Computed values

sinoite (Si2ON2), W incorporated on the Si sublattice
functional: DD-RSH-CAM
remark: spin-orbit coupling matters here, and is left out; less sure for a partly filled d or f shell; the carriers may be the host's own; a charge may not be stable; the host's gap may be too wide
(3-/4-) transition level above the valence band: 7.77 eV
(3-/4-) transition level below the conduction band: 0.36 eV

rutile TiO2 (P42/mnm), Co on Ti's site, charge +2, spin 3/2, about Cs symmetry, nucleus: O with 3 Ti at 1.93 to 2.01 Å, 2.78 Å from the atom with the most spin
functional: HSE06
remark: a lower, rearranged state exists
p contribution to the site's PAW-sphere spin magnetisation: 0.036 electrons

OsSi (Pm-3m), antisite mixing between the sublattices, Bragg–Williams order parameter 0.75, with 1 for perfect order and 0 for complete disorder, initialized ferromagnetically
functional: r²SCAN on PBEsol geometries
remark: run without spin, though such a defect may be magnetic; the lattice partly rebuilt itself on relaxing; this functional tends to overestimate metals' moments; relaxed without spin
N(E_F): 0.23 states/(eV atom)
excess energy per atom over the defect-free crystal: 0.230 eV atom⁻¹

oxidation of the Ge–Si bond in GeH(OH)2-SiH3 (a cluster model of SiGe) by aqueous H2O2 in the presence of HF, microsolvated by 3 additional waters, 1 M etchant with its components preassociated, oxidation via a stepwise route
functional: ωB97M-V/SMD//B3LYP-D4
remark: this method missed its lab check
electronic energy of the pre-reaction complex with respect to the separated reactants: -45.6 kJ/mol
electronic energy of the first transition state relative to the separated reactants (Si-F forms, Ge-Si breaks and 4 H transfers): -4.1 kJ/mol
electronic energy of the first intermediate relative to the separated reactants (with the bond broken and nothing in its place): -62.3 kJ/mol
electronic energy of the second intermediate relative to the separated reactants (with the bond broken and nothing in its place): -71.1 kJ/mol
electronic energy of the third transition state (2 hydrogen transfers) with respect to the isolated reactants: -44.7 kJ/mol
electronic energy of the third intermediate relative to the separated reactants (with the bond broken and nothing in its place): -73.4 kJ/mol

TiSi (Pnma), Co diffusion via vacancies, substituting for Ti, with an Ti vacancy partner, cell setting b < c < a
functional: PBEsol on r²SCAN geometries
remark: not checked against measurements
impurity–vacancy binding energy (positive if attractive): 0.41 eV

amorphous indium gallium zinc oxide with an atomic ratio of In:Ga:Zn = 3:1:1, O atom (bonded to 1 In, 2 Ga and 1 Zn; 3.86 Å from the defect) at interstitial H (charge -1; as H on metal; nearest metals In at 1.8 Å, In at 2.3 Å, In at 2.7 Å, In at 3.0 Å and Ga at 3.2 Å)
functional: r²SCAN
remark: such values missed their lab check; a learned potential made the glass; usually not the lowest form at this charge; the sign means little, as η is near 1
¹⁷O C_Q: 3.20 MHz
asymmetry parameter of the nuclear quadrupole interaction: 1

cubic GaAs, Nb incorporated on the Ga sublattice, global-minimum configuration found for each charge state
functional: r²SCAN
(+/0) donor level above the valence band: 0.13 eV
linear pressure coefficient of ε(+1/0) − E_VBM: -7 meV/GPa
pressure coefficient of E_C − ε(+1/0): 118 meV/GPa

non-crystalline Al2O3 with F, in reconstructed form, one impact of a neutral 25 eV Ar atom, incidence: normal, impact parameters: 0.41 Å (Al, 1.6 Å deep) and 1.94 Å (O, 0.8 Å deep), slab temperature: 0 K, depth origin: topmost host atom, positive downward
functional: r²SCAN molecular dynamics
remark: one trajectory, not a mean; a learned potential made the glass
depth z of the projectile 1.2 fs into the simulation: -2.24 angstrom
depth z of the projectile 7.1 fs into the simulation: -1.59 angstrom
depth z of the projectile 13 fs into the simulation: -0.94 angstrom
depth z of the projectile 19 fs into the simulation: -0.31 angstrom
depth z of the projectile 25.4 fs into the simulation: 0.22 angstrom
depth z of the projectile 28.3 fs into the simulation: 0.36 angstrom